Computed values

LAK on r²SCAN geometries predicts that an O atom (bonded to 1 Ga and 2 Zn; 3.58 Å from the defect) at interstitial H (charge -1; as a hydroxyl; nearest metals Zn at 2.4 Å, Ga at 2.5 Å, Ga at 2.7 Å, Zn at 2.9 Å and Zn at 2.9 Å) in amorphous InGaZnO4 (remark: such values missed their lab check; a learned potential made the glass; it may ionize in a larger cell; metals trap two of the electrons, and in HSE06 such forms are almost never as stable as charge +1) has a quadrupole coupling C_Q of ¹⁷O of 4.37 MHz.